Computed values

Formula & Symmetry & Theory & Result \\
\hline
MoBe$_2$LiO$_4$ & No. 166 & r2SCAN+U & magnetic moment per atom 0.38 μ_B/atom \\
Ca$_3$AsHCl$_2$ & No. 123 & r2SCAN+rVV10 & volumetric mass density 2.46 g/cm3; decomposition energy (negative if stable) 124 meV per atom; cohesive energy 3.87 eV per atom \\
LuAuSi & P-6m2 & PBE & volumetric mass density 11.46 g/cm3; decomposition energy (negative if stable) -56 meV per atom; cohesive energy 4.68 eV per atom; electronic DOS g(E$_F$) 0.18 per eV per atom \\
Sn$_2$ScCsS$_6$ & No. 12 & PBE & calculated E$_{gap}$ 1.41 eV \\